We ran harmonic transition-state theory on optB88-vdW//rev-vdW-DF2 on the elementary step AlH2(CH3)* → AlH2* + CH3* on Al3Sc(111) with mixed Al/Sc termination (remark: the same calculation in rev-vdW-DF2 missed its lab check on barriers) and found that its log10 of the forward rate constant in s⁻¹ (200 °C) is 3.4, its log10 of the forward rate constant in s⁻¹ (300 °C) is 4.9, its log10 of the forward rate constant in s⁻¹ (400 °C) is 6.0, its log10 of the backward rate constant in s⁻¹ (300 °C, per site at unit coverages) is 7.3 and its log10 of the reaction probability per collision from the gas (300 °C) is 0.0.